Calculated properties

crystal & space group & functional & result \\
\hline
intermetallic Ru5Pt3 & P-6m2 & PET-OMAD-S (machine-learned potential) & c44 45.21 GPa; VRH Poisson's ratio 0.358; longitudinal sound speed in the polycrystalline material 5.107 km/s; speed of sound (shear waves, polycrystal) 2.404 km/s; elastic Debye temperature θD 334.6 K \\
Cd2ZnS2Te & I-4m2 & Stillinger-Weber (force field) & c44 25.00 GPa; VRH Poisson's ratio 0.327; longitudinal sound speed in the polycrystalline material 4.293 km/s; speed of sound (shear waves, polycrystal) 2.176 km/s; elastic Debye temperature θD 246.4 K \\
cesium zinc antimonide CsZnSb & P-6m2 & PET-MAD-S 1.6 (machine-learned potential) & c44 12.30 GPa; VRH Poisson's ratio 0.204; longitudinal sound speed in the polycrystalline material 3.205 km/s; speed of sound (shear waves, polycrystal) 1.954 km/s; elastic Debye temperature θD 194.0 K \\
manganese aluminum gallium germanide Mn4Al3GaGe4 & I4mm & PET-OMat-S (machine-learned potential) & c44 59.14 GPa; VRH Poisson's ratio 0.291; longitudinal sound speed in the polycrystalline material 5.619 km/s; speed of sound (shear waves, polycrystal) 3.048 km/s; elastic Debye temperature θD 411.2 K \\
intermetallic Pd2CuAl3 & P-3m1 & PET-OMat-S (machine-learned potential) & c44 33.10 GPa; VRH Poisson's ratio 0.376; longitudinal sound speed in the polycrystalline material 5.192 km/s; speed of sound (shear waves, polycrystal) 2.317 km/s; elastic Debye temperature θD 321.9 K \\
intermetallic SrCaLa2Pt & P4/mmm & MACE-MPA-0 (machine-learned potential) & c44 11.08 GPa; VRH Poisson's ratio 0.324; longitudinal sound speed in the polycrystalline material 3.127 km/s; speed of sound (shear waves, polycrystal) 1.597 km/s; elastic Debye temperature θD 156.8 K \\
mercury zinc selenide HgZnSe2 & I-42d & PET-OMAD-S (machine-learned potential) & c44 29.35 GPa; VRH Poisson's ratio 0.337; longitudinal sound speed in the polycrystalline material 3.470 km/s; speed of sound (shear waves, polycrystal) 1.722 km/s; elastic Debye temperature θD 196.0 K \\
magnesium cadmium zinc telluride MgCdZn2Te4 & P3m1 & PET-OMat-S+D3(BJ) (machine-learned potential) & c44 12.85 GPa; VRH Poisson's ratio 0.336; longitudinal sound speed in the polycrystalline material 3.487 km/s; speed of sound (shear waves, polycrystal) 1.733 km/s; elastic Debye temperature θD 184.3 K \\
Ag3NbS4 & P-43m & GGA-PBEsol & c44 9.44 GPa; VRH Poisson's ratio 0.288; longitudinal sound speed in the polycrystalline material 3.378 km/s; speed of sound (shear waves, polycrystal) 1.843 km/s; elastic Debye temperature θD 206.2 K \\
CuSc2AsS2 & I-4m2 & GGA-PBEsol & c44 -2.95 GPa \\
barium ruthenium rhodium phosphide BaRuRhP2 & I-4m2 & MACE-MPA-0 (machine-learned potential) & c44 33.97 GPa; VRH Poisson's ratio 0.251; longitudinal sound speed in the polycrystalline material 4.607 km/s; speed of sound (shear waves, polycrystal) 2.657 km/s; elastic Debye temperature θD 321.9 K \\
RuCuAl2 & Fm-3m & GGA-PBEsol & c44 111.7 GPa; polarization-averaged intraband plasma energy 6.469 eV; direction-averaged ρλ 8.809 10⁻¹⁶ Ω m²; VRH Poisson's ratio 0.354 \\
RbKAg2Se2 & P-3m1 & PET-OMat-S+D3(BJ) (machine-learned potential) & c44 14.84 GPa; VRH Poisson's ratio 0.256; longitudinal sound speed in the polycrystalline material 3.318 km/s; speed of sound (shear waves, polycrystal) 1.901 km/s; elastic Debye temperature θD 207.4 K \\
intermetallic Sc2RuCo & Fm-3m & r2SCAN meta-GGA & c44 57.93 GPa; VRH Poisson's ratio 0.292; longitudinal sound speed in the polycrystalline material 5.914 km/s; speed of sound (shear waves, polycrystal) 3.203 km/s; elastic Debye temperature θD 425.0 K \\
intermetallic MoPt6Zn & P4/mmm & MACE-MPA-0 (machine-learned potential) & c44 106.3 GPa; VRH Poisson's ratio 0.331; longitudinal sound speed in the polycrystalline material 4.502 km/s; speed of sound (shear waves, polycrystal) 2.265 km/s; elastic Debye temperature θD 304.1 K \\
Lu3As2S & P-3m1 & MACE-MPA-0 (machine-learned potential) & c44 69.12 GPa; VRH Poisson's ratio 0.231; longitudinal sound speed in the polycrystalline material 4.241 km/s; speed of sound (shear waves, polycrystal) 2.507 km/s; elastic Debye temperature θD 295.3 K \\
B5P2AsSb2 & R3m & PET-MAD-S 1.6 (machine-learned potential) & c44 98.31 GPa; VRH Poisson's ratio 0.180; empirical Vickers hardness estimate 16.55 GPa; longitudinal sound speed in the polycrystalline material 7.528 km/s; speed of sound (shear waves, polycrystal) 4.702 km/s; elastic Debye temperature θD 631.7 K \\
HfAuAl & F-43m & DFT-LDA & c44 77.58 GPa; VRH Poisson's ratio 0.302; longitudinal sound speed in the polycrystalline material 4.521 km/s; speed of sound (shear waves, polycrystal) 2.410 km/s; elastic Debye temperature θD 297.2 K \\
tungsten niobium carbide WNbC & P-3m1 & PET-MAD-S 1.6 (machine-learned potential) & c44 73.41 GPa; VRH Poisson's ratio 0.337; longitudinal sound speed in the polycrystalline material 5.703 km/s; speed of sound (shear waves, polycrystal) 2.829 km/s; elastic Debye temperature θD 399.6 K \\
CsBaCO3F & P-6m2 & SevenNet-l3i5 (machine-learned potential) & c44 11.53 GPa; VRH Poisson's ratio 0.313; longitudinal sound speed in the polycrystalline material 3.700 km/s; speed of sound (shear waves, polycrystal) 1.932 km/s; elastic Debye temperature θD 234.5 K \\
MgCd6Se6Te & R3m & PET-OMat-S+D3(BJ) (machine-learned potential) & c44 11.44 GPa; VRH Poisson's ratio 0.372; longitudinal sound speed in the polycrystalline material 3.519 km/s; speed of sound (shear waves, polycrystal) 1.589 km/s; elastic Debye temperature θD 173.2 K \\
AgAsN2 & I-42d & optB88-vdW & c44 48.37 GPa; highest zone-center phonon frequency of the computed cell 713.9 cm⁻¹; VRH Poisson's ratio 0.349; longitudinal sound speed in the polycrystalline material 5.137 km/s; speed of sound (shear waves, polycrystal) 2.475 km/s; elastic Debye temperature θD 348.3 K \\
intermetallic W4Ni3 & P6/mmm & PET-OMat-S (machine-learned potential) & c44 84.19 GPa; VRH Poisson's ratio 0.319; longitudinal sound speed in the polycrystalline material 5.086 km/s; speed of sound (shear waves, polycrystal) 2.621 km/s; elastic Debye temperature θD 365.0 K \\
sodium indium telluride NaInTe2 & R-3m & PET-OMat-S (machine-learned potential) & c44 14.92 GPa; VRH Poisson's ratio 0.274; longitudinal sound speed in the polycrystalline material 3.036 km/s; speed of sound (shear waves, polycrystal) 1.693 km/s; elastic Debye temperature θD 178.2 K \\
Ca3PBr3 & Pm-3m & DFT-LDA & c44 17.91 GPa; VRH Poisson's ratio 0.256; longitudinal sound speed in the polycrystalline material 4.916 km/s; speed of sound (shear waves, polycrystal) 2.816 km/s; elastic Debye temperature θD 312.5 K \\
TiNiSi4 & R-3m & PET-OMat-S (machine-learned potential) & c44 88.75 GPa; VRH Poisson's ratio 0.276; longitudinal sound speed in the polycrystalline material 7.114 km/s; speed of sound (shear waves, polycrystal) 3.957 km/s; elastic Debye temperature θD 533.9 K \\
indium tin telluride In2SnTe & I-42d & GGA-PBEsol & c44 20.62 GPa; VRH Poisson's ratio 0.310; longitudinal sound speed in the polycrystalline material 3.204 km/s; speed of sound (shear waves, polycrystal) 1.681 km/s; elastic Debye temperature θD 169.8 K \\
AuSbAs2 & I-42d & MACE-MPA-0 (machine-learned potential) & c44 10.50 GPa; VRH Poisson's ratio 0.424; longitudinal sound speed in the polycrystalline material 3.102 km/s; speed of sound (shear waves, polycrystal) 1.127 km/s; elastic Debye temperature θD 125.8 K \\
InAl2PAs2 & I-4m2 & GFN1-xTB (tight binding) & c44 14.28 GPa; VRH Poisson's ratio 0.378; empirical Vickers hardness estimate 2.608 GPa; longitudinal sound speed in the polycrystalline material 4.594 km/s; speed of sound (shear waves, polycrystal) 2.038 km/s; elastic Debye temperature θD 239.8 K \\
YTeF & P6_3mc & PET-MAD-S 1.6 (machine-learned potential) & c44 13.86 GPa; VRH Poisson's ratio 0.323; longitudinal sound speed in the polycrystalline material 4.241 km/s; speed of sound (shear waves, polycrystal) 2.168 km/s; elastic Debye temperature θD 249.8 K \\
intermetallic HfAg2 & P4/nmm & HISS & c44 62.09 GPa; VRH Poisson's ratio 0.306; longitudinal sound speed in the polycrystalline material 3.754 km/s; speed of sound (shear waves, polycrystal) 1.986 km/s; elastic Debye temperature θD 246.2 K \\
lithium iridium telluride LiIrTe2 & P-3m1 & DFT-LDA & c44 42.11 GPa; VRH Poisson's ratio 0.225; longitudinal sound speed in the polycrystalline material 3.538 km/s; speed of sound (shear waves, polycrystal) 2.107 km/s; elastic Debye temperature θD 254.5 K \\